LiTlRhF6 [Cmm2]
functional: r2SCAN
E_form: -2.1 eV atom⁻¹

Ba4SmRu3O12 [Cm]
functional: r2SCAN
E_form: -2.4 eV atom⁻¹

TlSrRhF6 [Imma]
functional: r2SCAN
E_form: -2.6 eV atom⁻¹

Gd2TeSe2 [Immm]
functional: r²SCAN+rVV10
E_form: -2.0 eV atom⁻¹

Y2Co2GeSiC [Cm]
functional: r2SCAN
E_form: -0.7 eV atom⁻¹

FeRh2Ir8 [C2/m]
functional: r2SCAN
E_form: 0.0 eV atom⁻¹

VRu3Si [Cmcm]
functional: r2SCAN
E_form: -0.5 eV atom⁻¹

cesium astatide (CsAt) [Pm-3m]
functional: r²SCAN+rVV10
E_form: -1.6 eV atom⁻¹

TaCoB4 [P6/mmm]
functional: r2SCAN
E_form: -0.4 eV atom⁻¹

Na2Y2NpSe6 [C2/m]
functional: r²SCAN+rVV10
E_form: -1.9 eV atom⁻¹

CaCu3O4 [Pm-3n]
functional: r2SCAN
E_form: -1.4 eV atom⁻¹

K2Ni(CO3)(PO4) [P21/m]
functional: r²SCAN+U
E_form: -1.9 eV atom⁻¹

ScPdZnGa [F-43m]
functional: r2SCAN
E_form: -0.6 eV atom⁻¹

HgZnNi2F8 [Cmmm]
functional: r²SCAN+U
E_form: -2.2 eV atom⁻¹

Fe3Al2Si4 [Cmcm]
functional: r2SCAN
E_form: -0.3 eV atom⁻¹

Sr3GaGe3 [C2/m]
functional: r2SCAN
E_form: -0.6 eV atom⁻¹

Y6GeSi2S3 [C2/m]
functional: r2SCAN
E_form: -1.6 eV atom⁻¹

Na2CrRh2Se6 [C2/m]
functional: r2SCAN
E_form: -0.8 eV atom⁻¹

Au3Zn7 [C2/m]
functional: r2SCAN
E_form: -0.1 eV atom⁻¹

GdZnGe [P63/mmc]
functional: r2SCAN
E_form: -0.7 eV atom⁻¹

K2RhF6 [P-3m1]
functional: r2SCAN
E_form: -2.5 eV atom⁻¹

rubidium hexafluoroiridate(V) (RbIrF6) [R-3m]
functional: r2SCAN
E_form: -2.1 eV atom⁻¹

Ag3FeO4 [I-42m]
functional: r²SCAN+U
E_form: -0.5 eV atom⁻¹

PbMo(BO3)2 [R-3]
functional: r²SCAN+U
E_form: -2.2 eV atom⁻¹

Ca3Pt4Ge4 [Immm]
functional: r2SCAN
E_form: -0.8 eV atom⁻¹

Hf2Pd2Al [P4/mbm]
functional: r2SCAN
E_form: -0.7 eV atom⁻¹

BaCa3Pd [Pm-3m]
functional: r2SCAN
E_form: -0.3 eV atom⁻¹

Cs2AgRhBr6 [Fm-3m]
functional: r²SCAN+rVV10
E_form: -1.2 eV atom⁻¹

Cs3Ge9(NH3)2 [P21/c]
functional: r2SCAN
E_form: -0.2 eV atom⁻¹

Ba2MgGa3 [Imm2]
functional: r2SCAN
E_form: -0.4 eV atom⁻¹

2H-barium manganite [P63/mmc]
functional: r²SCAN+U
E_form: -2.5 eV atom⁻¹

PuNi3-type ThFe3 [R-3m]
functional: r2SCAN
E_form: 0.1 eV atom⁻¹